DFT results

Within HISS, a 2D sheet of MnMg2I6 (space group P-31m, no. 162) (2-layer) is found to have an electron affinity of 2.63 eV. Lead substituting for indium (PbIn) (site 2 of 3) in ordered In0.5Ga0.5N (space group Pm, no. 6) (substituted fraction x = 1/6) was studied in vdW-DF3-opt2, where its substitution energy equals 2.01 eV. A neutral Al vacancy (next to 6 Al, 2 Co, 4 Ni and 2 Ru) in Ru3CoNi2Al6 (space group Amm2) (24-atom cell) was studied in DFT-r2SCAN, where its average outward movement of the atoms coordinating the defect site equals -0.024 Å and its largest displacement magnitude among host-lattice atoms equals 0.083 Å. La2S2Po (space group P-3m1, no. 164) was studied in DFT-PBEsol, where its low-frequency dielectric constant equals 16.1. Within DFT-r2SCAN, calcium substituting for lanthanum (CaLa) in La4Si3 (space group I-43d, no. 220) (3.12% Ca-doped) is found to have an electronic DOS in a window of about ±0.4 eV centered on the Fermi energy of 0.519 states/eV per atom. Within DFT-HSE06, a neutral Te vacancy in Cd4Hg2Se5Te (space group P3m1) (48-atom cell) is found to have a calculated largest gap near E_F of 0.823 eV and a calculated HOMO-LUMO energy gap ΔE_HL of 0.823 eV. HfSc4N4 (space group R-3m, no. 166) was studied in DFT-HSE06, where its calculated E_gap equals 0.00 eV. Pt8Fe (space group I4/mmm, no. 139) was studied in DFT-HSE06, where its net magnetization equals 0.82 Bohr magnetons per atom. The (010) surface of TaLi2O3 (space group C2/m, no. 12) (13.2 Å thick film) was studied in LAK, where its valence band maximum below the vacuum level equals 3.73 eV. The (010) surface of WScN3 (space group P21/m, no. 11) (6.9 Å thick film) was studied in DFT-PBEsol, where its calculated E_gap equals 1.22 eV. Within r²SCAN+rVV10, gallium substituting for arsenic (GaAs) in Sb2AsS2 (space group C2/m, no. 12) (10% Ga-doped) is found to have a lattice parameter a of 10.93 Å, a lattice constant b of 3.975 Å, a lattice parameter c of 12.52 Å, an average distance from the dopant site to its 3 nearest neighbors of 2.561 Å and a relative change in mean atomic volume of 0.742 %. RhFeAs2 (space group Pmn21, no. 31) was studied in DFT (LDA), where its electronic DOS in a window of about ±0.4 eV centered on the Fermi energy equals 0.563 states/eV per atom.